First-principles data

Compound, System, Method, Remark, Result
amorphous SiO2 with 4.1 OH per nm², "reaction Ru(tmm)(CO)3 → Ru(tmm)(CO)2* + CO (Ru(tmm)(CO)3 = tricarbonyl(trimethylenemethane)ruthenium) at a full inhibitor layer of trimethoxy(propyl)silane (bound by Si(nPr)(OMe)3 + H* → SiC5H13O2* + CH4O; 2.8 per nm²), less one molecule per cell,, 1.45 nm² cell, gas at 10 Pa", transition-state theory on ωB97M-V//r2SCAN+rVV10, not checked against measurements; an unconfirmed saddle; one patch of a glass that a learned potential made; the slab has a lower form; with estimated vibrations, "Arrhenius parameter Ea for the rate constant from the adsorbed state at 250 °C 1.62 eV; log10 k_fwd (k_fwd in s⁻¹, adsorbed reactant) at 250 °C -3.7; log10 of the backward rate constant (s⁻¹) at 250 °C 8.6; log10 of the reaction probability per surface collision at 250 °C -13.9"
clean Ru(0001) surface, "reaction Ru(EtCp)2 → C14H17Ru* + H* (by C-H scission; Ru(EtCp)2 = bis(ethylcyclopentadienyl)ruthenium) at a full inhibitor layer of acetylacetone (enol) (bound by Hacac → C5H7O2* + ½ H2; 2.5 per nm²), less one molecule per cell,, lateral cell area 1.57 nm², under 10 Pa of gas", transition-state theory on rev-vdW-DF2//r2SCAN+rVV10, not checked against measurements; with estimated vibrations, "Arrhenius parameter Ea for the rate constant from the adsorbed state at 250 °C 0.47 eV; log10 k_fwd (k_fwd in s⁻¹, adsorbed reactant) at 250 °C 8.3; log10 of the backward rate constant (s⁻¹) at 250 °C 7.5; log10 of the reaction probability per surface collision at 250 °C -2.1"
amorphous HfO2 with 6.7 OH per nm², "reaction [C5H7O2]* + HfCp2Me2 → Me* + [C5H7O2]Hf(C5H5)2Me* (HfCp2Me2 = bis(cyclopentadienyl)dimethylhafnium) at a full inhibitor layer of acetylacetone (enol) (bound by Hacac + OH* → C5H7O2* + H2O; 3.3 per nm²), less one molecule per cell,, 1.19 nm² cell, gas at 10 Pa", transition-state theory on HSE06-D3(BJ)//r2SCAN+rVV10, not checked against measurements; an unconfirmed saddle; one patch of a glass that a learned potential made; with estimated vibrations, "Arrhenius parameter Ea for the rate constant from the adsorbed state at 250 °C 1.47 eV; log10 k_fwd (k_fwd in s⁻¹, adsorbed reactant) at 250 °C -2.9; log10 of the forward turnover frequency in s⁻¹ at 250 °C, neglecting the reverse reaction -11.0"
clean (100) surface of TiN, "reaction MoCl5 → MoCl4* + Cl* at a full inhibitor layer of pivalic acid (bound by tBuCOOH → C5H9O2* + ½ H2; 3.9 per nm²), less one molecule per cell,, lateral cell area 1.78 nm², under 10 Pa of gas", transition-state theory on rev-vdW-DF2//r2SCAN+rVV10, "not checked against measurements; each molecule is taken to wait as the bound ion; the adsorbed precursor is ionized, so this holds only at about one per cell; with estimated vibrations", "Arrhenius parameter Ea for the rate constant from the adsorbed state at 400 °C 0.70 eV; log10 k_fwd (k_fwd in s⁻¹, adsorbed reactant) at 400 °C 5.5; log10 of the forward turnover frequency in s⁻¹ at 400 °C, neglecting the reverse reaction 1.4"
clean W(110) surface, "reaction Zr(NMe2)4 → C8H23N4Zr* + H* (by C-H scission; Zr(NMe2)4 = tetrakis(dimethylamido)zirconium) at a full inhibitor layer of bis(dimethylamino)dimethylsilane (bound by SiMe2(NMe2)2 → SiC4H12N* + C2H6N*; 1.3 per nm²), less one molecule per cell,, lateral cell area 1.48 nm², under 10 Pa of gas", transition-state theory on rev-vdW-DF2//r2SCAN+rVV10, not checked against measurements; its electronic state is in doubt; with estimated vibrations, "Arrhenius parameter Ea for the rate constant from the adsorbed state at 250 °C 0.33 eV; log10 k_fwd (k_fwd in s⁻¹, adsorbed reactant) at 250 °C 9.9; log10 of the backward rate constant (s⁻¹) at 250 °C 3.7; log10 of the reaction probability per surface collision at 250 °C 0.0"
"NH₂/NH-terminated amorphous Si₃N₄ (4.3 NH₂/nm², 4.3 NH/nm²)", "reaction N-H* + Ru(EtCp)(NC4H4) → N-Ru(EtCp)* + pyrrole (Ru(EtCp)(NC4H4) = (ethylcyclopentadienyl)(pyrrolyl)ruthenium) at a full inhibitor layer of acetic acid (bound by AcOH + NH2* → C2H3O2* + NH3; 4.3 per nm²), lateral cell area 1.16 nm², under 10 Pa of gas", transition-state theory on ωB97M-V//r2SCAN+rVV10, not checked against measurements; its edge-sharing tetrahedra may be unusually reactive; one patch of a glass that a learned potential made; the slab has a lower form; with estimated vibrations, "Arrhenius parameter Ea for the rate constant from the adsorbed state at 250 °C 2.36 eV; log10 k_fwd (k_fwd in s⁻¹, adsorbed reactant) at 250 °C -10.5; log10 of the backward rate constant (s⁻¹) at 250 °C 7.0; Arrhenius activation energy for desorption of the gaseous product at 250 °C 1.19 eV; log10 of the desorption rate constant of the gaseous product in s⁻¹ at 250 °C 7.2; log10 of the reaction probability per surface collision at 250 °C -20.3"
"AlN(0001) with a mixed 3:1 NH₂:NH₃ termination, one group on every top Al atom", "reaction N-H* + Hf(NO3)4 → N-Hf(NO3)3* + HNO3, lateral cell area 1.00 nm², under 10 Pa of gas", transition-state theory on ωB97M-V//r2SCAN+rVV10, r2SCAN+rVV10 missed its lab check on sticking probabilities; a higher saddle may lie on the way; an upper limit; the adsorbed molecule has a nearly broken bond; the polar slab has an unscreened field, "Arrhenius parameter Ea for the rate constant from the adsorbed state at 250 °C 2.04 eV; log10 k_fwd (k_fwd in s⁻¹, adsorbed reactant) at 250 °C -6.1"
wurtzite CoO(0001) with 5.7 bridging OH per nm² (a model of cobalt's native oxide), "reaction MoCl5 → MoCl4* + Cl* at a full inhibitor layer of acetic acid (bound by AcOH + OH* → C2H3O2* + H2O; 5.7 per nm²), less one molecule per cell,, 1.40 nm² cell, gas at 10 Pa", transition-state theory on rev-vdW-DF2//r2SCAN+rVV10, "not checked against measurements; from a constrained structure, not a true saddle; its electronic state is in doubt; the rate leaves out the wait in a deeper state, so may be far too fast; the top may be a constrained point on the way into the layer; this method nearly closes the oxide's gap; with estimated vibrations", "Arrhenius parameter Ea for the rate constant from the adsorbed state at 400 °C 0.51 eV; log10 k_fwd (k_fwd in s⁻¹, adsorbed reactant) at 400 °C 9.4; log10 of the reaction probability per surface collision at 400 °C -0.1"
a-Al₂O₃ with an OH site density of 7.2 sites/nm², "reaction O-H* + AlMe3 → O-AlMe2* + CH4 (AlMe3 = trimethylaluminium) at a full inhibitor layer of (dimethylamino)trimethylsilane (bound by SiMe3(NMe2) + H* → SiC3H9* + C2H7N; 2.7 per nm²), less one molecule per cell,, lateral cell area 1.11 nm², under 10 Pa of gas", transition-state theory on rev-vdW-DF2//r2SCAN+rVV10, not checked against measurements; one patch of a glass that a learned potential made; the slab has a lower form; with estimated vibrations, "Arrhenius parameter Ea for the rate constant from the adsorbed state at 250 °C 0.18 eV; log10 k_fwd (k_fwd in s⁻¹, adsorbed reactant) at 250 °C 11.4; log10 of the backward rate constant (s⁻¹) at 250 °C -6.8; Arrhenius activation energy for desorption of the gaseous product at 250 °C 0.13 eV; log10 of the desorption rate constant of the gaseous product in s⁻¹ at 250 °C 11.8; log10 of the reaction probability per surface collision at 250 °C 0.0"
"W native oxide, modeled as a-WO₃ with 4.1 OH/nm²", "reaction O-H* + HfCpCl3 → O-Hf(C5H5)Cl2* + HCl (HfCpCl3 = trichloro(cyclopentadienyl)hafnium), lateral cell area 1.46 nm², under 10 Pa of gas", transition-state theory on rev-vdW-DF2//r2SCAN+rVV10, this method missed its lab check on sticking probabilities; a lower path may exist; one patch of a glass that a learned potential made, "Arrhenius parameter Ea for the rate constant from the adsorbed state at 250 °C 0.47 eV; log10 k_fwd (k_fwd in s⁻¹, adsorbed reactant) at 250 °C 6.9; log10 of the backward rate constant (s⁻¹) at 250 °C 11.1; log10 of the reaction probability per surface collision at 250 °C -2.6"